Calculated properties

RaSnF6 (R-3, No. 148) by GGA-PBEsol -> average electron effective mass 0.55 m₀
Mg2NiO3 (P-3m1, No. 164) by DFT-LDA -> largest atomic spin magnetic moment 1.502 μB
Pd4NiAl5 (P4/mmm), (110) surface, 6.3 Å film by HSE -> electron work function 4.77 eV
Ti5VAu2 (P-4m2, No. 115), neutral point defect Vac(V), 32-atom supercell, elemental reference states by r²SCAN -> formation energy 2.37 eV